Simulation summary

RaAgPoF [P4/nmm, No. 129], (100) surface plane, 7.0 Å slab | N12 | surface formation energy 0.30 J/m2
Y$_4$ScS$_4$ [I4/m, No. 87], (101) surface plane, 9.1 Å slab | DFT (PBEsol) | workfunction 2.94 eV
ScPdIn$_2$ [Cmcm, No. 63], (001) surface plane, 7.3 Å slab | DFT (r2SCAN) | mean nearest-neighbour distance 2.793 angstrom | film thickness (nucleus to nucleus) 6.290 angstrom | shortest nearest-neighbor distance 2.727 angstrom
LiSr$_2$RuO$_6$ [Fm$\bar{3}$m, No. 225], neutral v$_\text{Ru}$, calculated in a cell of 40 atoms | DFT (PBEsol) | electronic DOS in a window of about ±0.4 eV centered on the Fermi energy 0.631 states/eV per atom
BaSrZnAl [R3m, No. 160], K$_\text{Sr}$, 1-in-7 replacement | optB88-vdW | electronic DOS in a window of about ±0.4 eV centered on the Fermi energy 0.971 states/eV per atom
Ta$_6$Mo$_5$Co [Immm, No. 71] | optPBE-vdW | electronic DOS in a window of about ±0.4 eV centered on the Fermi energy 0.647 states/eV per atom
Ca$_2$BiO$_4$ [I4$_1$/amd, No. 141], Mo$_\text{Bi}$, 1-in-4 replacement | DFT (PBEsol) | electronic DOS in a window of about ±0.4 eV centered on the Fermi energy 0.203 states/eV per atom | near-E$_F$ spin polarization -12.58 % | total spin magnetic moment of the cell 0.919 Bohr magnetons | max. atomic spin moment m$_s$ 0.096 Bohr magnetons
Y$_5$GaGe$_3$ [Cm, No. 8] | hybrid DFT (HSE06) | formation energy per atom -0.88 eV per atom
Cs$_2$PbBrI$_3$ [Immm, No. 71], (001) surface plane, 9.5 Å slab | MACE-MPA-0 (machine-learned potential) | surface formation energy 0.09 J/m2
Ge$_{16}$SnSe$_{15}$ [Cm, No. 8] | r2SCAN+rVV10 | lattice constant a 9.074 angstrom | cell parameter along the b axis 15.23 angstrom | c 11.03 angstrom
Ta$_2$NbW$_3$ [Cmmm, No. 65], neutral Ta$_\text{Nb}$, calculated in a cell of 36 atoms | DFT (PBEsol) | electronic DOS in a window of about ±0.4 eV centered on the Fermi energy 0.701 states/eV per atom
Ba$_2$Al [P$\bar{6}$2m, No. 189], (10$\bar{1}$0) surface plane, 15.2 Å slab | hybrid DFT (HSE06) (remark: doubtful: it includes the strain energy of another functional's geometry) | surface formation energy 0.39 J/m2
Ni$_3$AgC [Pm$\bar{3}$m, No. 221] | PBEsol+DMFT | largest persistent d-electron local moment in the paramagnet 0.136 Bohr magnetons | largest instantaneous d-electron local moment 1.046 Bohr magnetons | ratio of the quasiparticle effective mass to the band mass 1.457
NbGe$_2$ [P3$_2$12, No. 153], Mg$_\text{Ge}$, 1-in-18 replacement | DFT (PBEsol) | electronic DOS in a window of about ±0.4 eV centered on the Fermi energy 0.349 states/eV per atom
BaPt$_4$In [F$\bar{4}$3m, No. 216] | hybrid DFT (HSE06) (remark: doubtful) | electronic DOS in a window of about ±0.4 eV centered on the Fermi energy 0.264 states/eV per atom
Ge3O4, (010) film, about 12 Å thick, with S for the outermost O | DFT (PBEsol) | mean nearest-neighbour distance 1.976 angstrom | z$_{max}$ − z$_{min}$ of the atomic positions 12.37 angstrom | substituent–host NN distance in the slab 2.323 angstrom
Na$_2$NiCrF$_7$ [Imma, No. 74], neutral v$_\text{F}$ (next to 1 Cr), calculated in a cell of 44 atoms | PBEsol+DMFT (remark: not the ground state) | largest persistent d-electron local moment in the paramagnet 3.909 Bohr magnetons | largest instantaneous d-electron local moment 3.945 Bohr magnetons
ZnSnSiO$_5$ [C2/c, No. 15] | DFT (PBEsol) | average electron effective mass 0.33 m_0
Y$_8$Al [I4/mmm, No. 139], (110) surface plane, 14.8 Å slab | DFT (r2SCAN) | surface formation energy 1.05 J/m2
AcZnPO [P4/nmm], (100) surface, 10.2 Å film | DFT (r2SCAN) | EA 2.61 eV
Fe4As4SbP3 [Cm] | DFT (r2SCAN) | formation energy per atom -0.17 eV per atom
Hf$_2$ZrTi$_3$N$_6$ [P3m1, No. 156], vanadium at the hafnium position (site 2 of 2), 1-in-8 replacement | DFT (r2SCAN) (remark: doubtful: the average over energy may be far from the value at the Fermi level itself, and can even change the other way) | electronic DOS in a window of about ±0.4 eV centered on the Fermi energy 0.334 states/eV per atom
PtIn$_2$ [Fm$\bar{3}$m, No. 225], Ga$_\text{In}$, 1-in-16 replacement | DFT (PBEsol) | ΔE$_{sub}$ 0.07 eV
AlAsO4 [Cmmm], (100) surface, 6.0 Å film | r2SCAN+rVV10 | EA 8.04 eV
CaAlSiH [P3m1, No. 156], (11$\bar{2}$0) surface plane, 10.3 Å slab | hybrid DFT (HSE06) | surface formation energy 0.99 J/m2
Ti$_3$Nb$_2$Al$_2$ [R$\bar{3}$m, No. 166] | DFT (PBEsol) | bulk modulus B 135 GPa
GeS2 [Fdd2], (010) surface, 20.7 Å film | DFT (PBEsol) | EA 4.49 eV
Hf$_2$Ni$_4$ZnGa, (10$\bar{1}$0) thin film, approximately 10 Å thick, with Pd on the outermost Ni sites | DFT (PBEsol) | electronic DOS in a window of about ±0.2 eV centered on the Fermi energy 0.526 states/eV per atom
Ta$_4$V$_4$FeCo$_3$ [P422, No. 89] | HSE12 (remark: doubtful: the cell isn't fully relaxed) | average volume per atom 13.8 Å³/atom
UCo$_2$Si$_2$ [Fmmm, No. 69], neutral Co$_\text{Si}$, 30-atom supercell, referenced to the pure elements | PET-OMat-S (machine-learned potential) | ΔE$_f$ 1.16 eV
MoFe4Pt [F-43m], Pb substituting for Mo, 1 in 4 | r2SCAN+rVV10 (remark: doubtful) | ΔE$_{sub}$ 1.19 eV
WCo$_3$ [Pmmn, No. 59], (100) surface plane, 6.1 Å slab | PBEsol+DMFT | largest persistent d-electron local moment in the paramagnet 0.616 Bohr magnetons | largest instantaneous d-electron local moment 1.551 Bohr magnetons | ratio of the quasiparticle effective mass to the band mass 1.839